* bare Cu(111), surface Cu atom (bonded to 9 Cu, and to Al of the adsorbate; level with the adsorbate-free surface's top heavy atom; one of 3 alike) beside reacted Al2Cl6 (split into Al2Cl5 (on Cu) and Cl (on Cu)), coverage 1.14 per nm²: r2SCAN on r2SCAN+rVV10 geometries (remark: other products may be lower) ground-state Bader charge of Cu -0.06 e, Q_Bader of Cu (final state, incl. core-hole charge) 0.47 e, initial-state ΔBE(Cu 2p3/2) range across like atoms (max − min) 0.50 eV
* AlMeCl2 adsorbed on bare Ge(100), with buckled dimers (p(2×2)), molecular adsorption, coverage 0.78 nm⁻²: r2SCAN+rVV10 shortest bond from adsorbate Cl to surface Ge 2.54 Å, shortest bond from adsorbate Al to surface Ge 2.48 Å, largest change in Al-Cl bond length on adsorption 0.199 Å, largest change in Al-C bond length on adsorption 0.013 Å, largest change in C-H bond length on adsorption 0.002 Å